First-principles data

- HfW2O8 in C2/m: r2SCAN+rVV10 mass density 7.17 g/cc, energy above the convex hull of competing phases 61 meV/atom, cohesive energy 6.89 eV/atom
- HgCa2O3 in R-3m, #166: HSE06 hybrid DFT total magnetic moment per atom 0.0 μB per atom
- Sr2PCl (10-14) in R-3m, #166: r2SCAN+rVV10 surface energy 0.5 J/m²
- orthorhombic PtSi in Pnma, #62: r2SCAN, harmonic r2SCAN wavenumber of the highest optical mode at Γ excluding the non-analytical term 412 cm^-1, wavenumber of the largest imaginary mode at the r²SCAN level (written as negative, 0 if absent) -29 cm^-1, r2SCAN frequency of the lowest optical mode at Γ (negative values denote imaginary frequencies) -29 cm^-1, ω_max (r2SCAN) 420 cm^-1, minimum r2SCAN phonon frequency at cell-doubling zone-boundary points (negative if imaginary) 27 cm^-1
- defect chalcopyrite Al2ZnTe4: the RPA on the bulk modulus (on r2SCAN's orbitals) random phase approximation (RPA) bulk modulus B 36 GPa
- CaMgPt in Pnma: the bands' velocities (r2SCAN, with PBEsol's spin-orbit correction) Drude plasma frequency from r2SCAN, SOC-corrected where applicable 3.94 eV
- Cu3YTe3 in R-3, #148: HSE06 hybrid DFT theoretical Eg^dir 1.79 eV [observed: Cu3YTe3 (trigonal, P-3): band gap 0.72 eV (thermal gap from conductivity)]
- CuGd3O6 in P-1, #2, gap: HSE06, wavelength: 419, period: 114, width: 34, height: 172: r2SCAN+U with the gap of HSE06, with independent particles 419 nm refractive index (RI) of the film 2.68, k_film(419 nm) 0.60
- GaHg3Mg4 in P4/mmm, #123: r2SCAN+rVV10 theoretical band gap 0.0 eV
- pilsenite (Bi4Te3) in R-3m, #166, (10-14) surface plane: r2SCAN+D4 surface energy 0.5 J/m²
- FeCaOSe in Pnma, #62: a symmetry test for piezoelectricity (e31,f²/ε)_max 0.0 GPa, hydrostatic piezoelectric coefficient dh 0.0 pC/N, maximum shear piezoelectric coefficient 0.0 pC/N, k²_max (thickness-shear mode) 0.0 %
- SiS in Pnma, #62: vdW-DF-cx formation energy from the elements -0.3 eV/atom
- jadeite (NaAlSi2O6) in C2/c: HSE06 hybrid DFT theoretical Eg^dir 7.43 eV
- TaCu3Te2Se2 in Cmm2, #35: r2SCAN+rVV10 κ_lat along the a axis at 300 K from the phonon Boltzmann equation in r2SCAN 5.03 W/mK, lattice thermal conductivity along the b axis at 300 K (BTE, r2SCAN) 4.78 W/mK, c-axis κ_lat at 300 K from first-principles Boltzmann transport (r²SCAN) 4.66 W/mK, phonon mean free path at which the normalized cumulative κL reaches 0.5 (BTE with r2SCAN, T = 300 K) 86.7 nm, direction-averaged phonon thermal conductivity of the isotopically pure crystal at 300 K from the Boltzmann transport equation with r2SCAN 4.87 W/mK, four-phonon scattering fraction for heat-carrying modes at 300 K from the Boltzmann transport equation with r2SCAN 7.1 %
- alpha-SrSiO3: r2SCANh theoretical band gap 6.2 eV
- ScV2O6 in Cm: r2SCAN+U Λ50 (r2SCAN+U phonon BTE, 300 K) 7.1 nm, relative weight of four-phonon processes in the scattering of heat-conducting phonons at 300 K (r2SCAN+U Boltzmann transport) 12.0 %, gain in phonon thermal conductivity at 300 K with a single isotope per element (r2SCAN with a Hubbard U) 0.17 %
- Zn23Lu6 in Fm-3m, #225: r2SCAN meta-GGA total magnetic moment per atom 0.0 μB per atom
- CaRu2Ge2 in I4/mmm: r2SCAN meta-GGA total magnetic moment per atom 0.0 μB per atom
- ZnTe: MPB, on r2SCAN with the gap of HSE06 min. pitch of two adjacent waveguides operating at 1550 nm 1396 nm
- ZnAg2GeTe4 in I-4, #82, temperature: 300: DFT (PBEsol) four-phonon scattering fraction for heat-carrying phonons at 300 K (BTE, PBEsol) 23.6 %, phonon mean free path at 50% cumulative lattice thermal conductivity at 300 K (BTE, PBEsol) 89.8 nm
- elpasolite CuNaRb2F6, temperature: 300: HSE06 hybrid DFT (remark: without scattering by spins) lattice thermal conductivity (LTC) along the highest-LTC direction, HSE06-BTE, 300 K 2.00 W/mK, mean lattice contribution to the thermal conductivity at 300 K with all elements monoisotopic (Boltzmann equation, HSE06) 2.01 W/mK, 300 K lattice thermal conductivity (LTC) along a from the Peierls–Boltzmann equation using HSE06 2.00 W/mK, lattice thermal conductivity along the b axis at 300 K from the Boltzmann transport equation with HSE06 2.00 W/mK, phonon thermal conductivity along c at 300 K from Boltzmann transport calculations with the HSE06 hybrid functional 2.00 W/mK
- Ta3PbS6 in P6_3/mcm, #193: r2SCAN meta-GGA rms electron velocity at the Fermi level 4.08 10⁵ m/s, plasma frequency ωp along a 2.76 eV, ωp,b 2.76 eV, ωp (E ∥ c) 0.60 eV
- InZn2AgSe4 in I-42m, #121: HSE06 hybrid DFT (remark: with a line 96% as strong at 192 cm⁻¹) wavenumber of the most intense Raman band in the 150–450 cm⁻¹ region at the HSE06 level 161 cm^-1
- GaInAg2Te4 in I-4, #82: an optimally tuned hybrid (PBE-based, with a spin-orbit correction) offset of the lowest direct gap above the band gap, calculated with the optimally tuned hybrid 0.00 eV